dried amorphous SiO2, with strained, exposed Si and 1.4 free OH per nm², C atom (in C4H10O3P; bonded to 2 H and 2 C; C-C 1.52 Å) of reacted BuPO3H2 (split into C4H10O3P (on Si) and H (on O)), coverage 0.69 per nm²
functional: r2SCAN ΔSCF on r2SCAN+rVV10 geometries
remark: its lab check passed, but had no case like this; one small patch, and a learned potential made the glass; the surface is metastable, as it has a lower form; other products may be lower
C 1s binding energy (referenced to the vacuum level of the adsorbate-free surface, calibrated to one measured line): 290.71 eV

In(NMe2)3 adsorbed on amorphous InGaZnO4 with 6.9 OH per nm², molecular adsorption, coverage 0.86 nm⁻²
functional: r2SCAN+rVV10
remark: one small patch, and a learned potential made the glass; the surface is metastable, as it has a lower form
adsorption-induced deformation energy of the surface: 2.10 eV
ΔE_def of the adsorbate: 1.12 eV
adsorbate-slab interaction energy, excluding deformation energies: -6.63 eV
dispersion component of the adsorption energy from the nonlocal correlation functional: -1.01 eV